TiW2VSi4 (Pmm2)
functional: PET-MAD-S 1.6 (machine-learned potential)
remark: doubtful: it relaxed to a cell whose proportions differ from the given one's by over 8%
volume: 14.8 Å³ per atom

K2Li8TaNbO10 (P1)
functional: PBEsol
theoretical band gap: 4.09 eV

InLiO (P4/mmm), +1% (001) biaxial strain
functional: PBEsol
density of states within about 0.2 eV of the Fermi level: 0.158 states/eV per atom
energy relative to the unstrained cell: 0.954 meV/atom
mean in-plane stress, positive in tension: 1.488 GPa

Mg3Sn (P63/mmc)
functional: PBE
theoretical band gap: 0.00 eV

TiPtSi (Pnma)
functional: WC
volume: 14.7 Å³ per atom

InGaAl4N6 (Cm)
functional: SevenNet-l3i5 (machine-learned potential)
energy of formation: -0.99 eV per atom

Hf2GeTiO8 (P-42m)
functional: PBE
theoretical band gap: 2.88 eV

monoclinic hafnium oxide (P21/c), +1.2% (001) biaxial strain
functional: PBEsol
longest distance from O to its first shell of neighbours: 2.238 Å
strain normal to the (001) plane: -1.062 %